Simulation summary

1. Cs3HgMn2Br9 [R3m]: r2SCAN+U+rVV10 maximum spin moment within an atomic sphere 4.55 μB